We ran GGA-PBEsol on Y₃LaSe₈ [Cm] and found that its εs is 13.9.

When MgK₂SiTe₄ [I-4] is calculated with HSE, the formation energy per atom is -0.81 eV/atom.

We ran r2SCAN+SOC on AlPd₂Y [P6₃/mmc] ([11-20]–[1-100] shear strain: +2.25%) and found that its calculated electronic band gap is 0.00 eV.

We ran DFT-LDA on SnLi₂O₃ [Cmmm] (remark: without LO-TO splitting) and found that its highest Γ-point phonon frequency is 627 cm^-1.

When kesterite ZnCu₂GeTe₄ (-0.5% (001) biaxial strain) is calculated with r²SCAN (remark: doubtful: the gap is so narrow that the bands may be crossed or inverted), the calculated direct band gap is 0.207 eV.

When AgPd₅Si [P4/mmm] is calculated with MS-PBEl, the formation energy per atom is -0.34 eV/atom.

When CuNi₂Mo [P4/mmm] is calculated with r²SCAN, the basal-plane ρe-ph at room temperature is 11.71 μΩ cm, the phonon-limited resistivity along the c axis at room temperature is 10.12 μΩ cm, the electron-phonon interaction constant lambda is 0.364 and the electron mean free path λ (300 K) is 9.733 nm.

We ran HSEsol on Ni₂CoBa₆Ge₃ [Cm] and found that its electronic density of states near the Fermi level (within about 0.4 eV) is 0.497 states/eV per atom and its electron spin polarization in an energy window around EF is -0.79 %.